Computed values

PBEsol+D3(BJ) predicts that Na2MgSeS (I2_12_12_1, #24) has an energy of mixing ΔE_mix (reference states: Na2MgSe2 and Na2MgS2, both in space group P-4m2) of -1.040 meV per atom.